{"formula": "C₁₁H₂₃FeN₂SSi₂", "sg": "#2", "xc": "r2SCAN+rVV10", "stiffness coefficient c44 [GPa]": 4.3, "stiffness coefficient c55 [GPa]": 6.7, "stiffness coefficient c66 [GPa]": 4.9, "stiffness coefficient c14 [GPa]": -0.1, "stiffness coefficient c15 [GPa]": -0.9, "stiffness coefficient c16 [GPa]": -2.2}